DFT results

With r²SCAN, we obtain for an O atom (bonded to 1 In and 2 Zn at 1.91 to 2.07 Å) in a-InGaZnO4 cooled at a rate of 270 × 10¹² K/s (non-defective cell, melt-quench realization 4) (remark: such values missed their lab check; a learned potential made the glass) a C_Q(¹⁷O) of 4.59 MHz and an EFG asymmetry parameter η of 0.21. Calculations on an O atom (bonded to 1 In, 1 Ga and 1 Zn; 2.74 Å from the defect) at an O vacancy (charge 0; the missing O was bonded to 2 In and 1 Zn; nearest metals In at 1.6 Å, In at 2.3 Å, Ga at 2.8 Å, Zn at 2.9 Å and Ga at 3.4 Å) in amorphous In-Ga-Zn oxide (In:Ga:Zn = 3:2:1) with HSE06 on r²SCAN geometries (remark: such values missed their lab check; a learned potential made the glass) yield a C_Q(¹⁷O) of 4.39 MHz. Calculations on an O atom (bonded to 3 In and 1 Zn at 1.94 to 2.27 Å) in amorphous In-Ga-Zn oxide (In:Ga:Zn = 4:2:3) (defect-free, quenched sample 5) with HSE06 on r²SCAN geometries (remark: such values missed their lab check; a learned potential made the glass) yield a C_Q(¹⁷O) of -1.87 MHz. With HSE06 on r²SCAN geometries, we obtain for an O atom (bonded to 1 Ga and 2 Zn; 3.05 Å from the defect) at an O vacancy (charge 0; the missing O was bonded to 2 Ga and 1 Zn; nearest metals Ga at 1.5 Å, Ga at 1.6 Å, Zn at 2.1 Å, Zn at 3.4 Å and Ga at 3.5 Å) in In-Ga-Zn oxide (amorphous, 1:2:1 metal atomic ratio) (remark: such values missed their lab check; a learned potential made the glass) a C_Q(¹⁷O) of 5.17 MHz. Calculations on an O atom (bonded to 3 In; 3.16 Å from the defect) at interstitial H (charge -1; as a hydroxyl; nearest metals In at 2.5 Å, In at 2.7 Å, Zn at 2.8 Å, Zn at 2.8 Å and In at 2.9 Å) in In-Ga-Zn oxide (amorphous, 2:1:1 metal atomic ratio) with LAK on r²SCAN geometries (remark: such values missed their lab check; a learned potential made the glass; the structure isn't a minimum in HSE06; metals trap two of the electrons, and in HSE06 such forms are almost never as stable as charge +1; includes a lasting rearrangement of the glass) yield a C_Q(¹⁷O) of 3.87 MHz. Calculations on an O atom (bonded to 2 In and 1 Zn at 2.07 to 2.27 Å) in In-Zn-O in the amorphous phase (In:Zn at. ratio 1:1) (non-defective cell, melt-quench realization 3) with r²SCAN with semicore states (remark: such values missed their lab check; a learned potential made the glass; the sign means little, as η is near 1) yield a C_Q(¹⁷O) of -3.66 MHz. Calculations on an O atom (bonded to 1 In and 3 Zn; to 1 In and 4 Zn without the defect; 2.43 Å from the defect) at an O vacancy (charge 0; the missing O was bonded to 2 In and 2 Zn; nearest metals Zn at 1.5 Å, In at 1.9 Å, In at 2.4 Å, Zn at 2.6 Å and Zn at 3.0 Å) in amorphous In-Zn oxide (In:Zn = 1:3) with HSE06 on r²SCAN geometries (remark: such values missed their lab check; a learned potential made the glass; it may ionize in a larger cell; includes a lasting rearrangement of the glass) yield a C_Q(¹⁷O) of 2.01 MHz. Calculations on an O atom (bonded to 1 In and 2 Ga at 1.89 to 2.03 Å) in In-Ga-O in the amorphous phase (In:Ga at. ratio 1:1) (non-defective cell, melt-quench realization 3) with LAK on r²SCAN geometries (remark: such values missed their lab check; a learned potential made the glass) yield a C_Q(¹⁷O) of 5.89 MHz. With HSE06 on r²SCAN geometries, we obtain for an O atom (bonded to 2 In and 1 Ga at 1.88 to 2.13 Å) in In-Ga-Zn oxide (amorphous, 4:1:1 metal atomic ratio) (non-defective cell, melt-quench realization 1) (remark: such values missed their lab check; a learned potential made the glass) a C_Q(¹⁷O) of 4.81 MHz. With LAK on r²SCAN geometries, we obtain for an O atom (bonded to 2 In and 2 Zn; 2.80 Å from the defect) at an O vacancy holding one H (charge +1; as H on metal; the missing O was bonded to 1 In and 3 Zn; nearest metals Zn at 1.8 Å, In at 2.1 Å, Zn at 2.3 Å, Zn at 2.5 Å and Zn at 3.6 Å) in In-Ga-Zn oxide (amorphous, 1:1:2 metal atomic ratio) (remark: such values missed their lab check; a learned potential made the glass) a C_Q(¹⁷O) of -3.25 MHz. With LAK on r²SCAN geometries, we obtain for an O atom (bonded to 1 In, 1 Ga and 2 Zn; 3.64 Å from the defect) at an O vacancy holding two H (charge +2; as one H on metal and a hydroxyl; the missing O was bonded to 4 In; nearest metals In at 2.0 Å, In at 2.2 Å, In at 2.3 Å, In at 2.5 Å and Ga at 3.5 Å) in In-Ga-Zn oxide (amorphous, 3:1:2 metal atomic ratio) (remark: such values missed their lab check; a learned potential made the glass; includes a lasting rearrangement of the glass) a C_Q(¹⁷O) of -2.00 MHz.